{"compound": "orthorhombic HfZr₁₄Nb intermetallic", "space_group": "Amm2", "method": "DFT-r2SCAN", "ρλ along the worst axis [×10⁻¹⁶ Ω m²]": 14.8}